{"formula": "reaction Ru(chd)(CO)3* → Ru(CO)3* + chd* on Ru(10-15) precovered with 11.8 H per nm²", "case": "1.69 nm² cell, chd: 1,3-cyclohexadiene", "xc": "harmonic transition-state theory on optB88-vdW//rev-vdW-DF2", "remark": "the same calculation in rev-vdW-DF2 missed its lab check on clean surfaces' barriers; an adsorbed state may be short-lived; DFT didn't follow the whole path; may be too fast, as any rise to the separated fragments isn't counted", "log10(k_f/s⁻¹) at 200 °C": 2.6, "log10(k_f/s⁻¹) at 300 °C": 4.8, "log10(k_f/s⁻¹) at 400 °C": 6.4}